{"compound": "Mn3Fe3Ge2", "space_group": "P-6m2", "system": "In substituting for Ge (site 1 of 2), 1 in 6", "method": "HISS", "remark": "doubtful: the cells may be in different spin or electronic states, so their differences needn't come from the stated change", "N(E) within ~0.4 eV of EF [states/eV per atom]": 0.240, "spin polarization around the Fermi energy [%]": -7.94, "total magnetization of the cell [μ_B]": 63.21, "maximum atom-resolved spin moment [μ_B]": 4.141}
{"compound": "Ca2Au3Bi", "space_group": "P6/mmm", "method": "HSE06 hybrid DFT", "remark": "doubtful", "N(E) within ~0.4 eV of EF [states/eV per atom]": 0.290}
{"compound": "Ti₃Se₂", "space_group": "I4/mmm", "system": "phosphorus on the selenium site (P_Se), 1 in 10", "method": "GFN1-xTB (tight binding)", "N(E) within ~0.4 eV of EF [states/eV per atom]": 2.790}
{"compound": "GaB5P6", "space_group": "P3m1", "method": "HSE06 hybrid DFT", "N(E) within ~0.4 eV of EF [states/eV per atom]": 0.045, "modulus of rigidity (Hill average) [GPa]": 130.2, "modulus of elasticity (Hill average) [GPa]": 302.5, "stiffness matrix element C11 [GPa]": 326.1, "stiffness matrix element C12 [GPa]": 66.15, "stiffness matrix element C13 [GPa]": 32.86}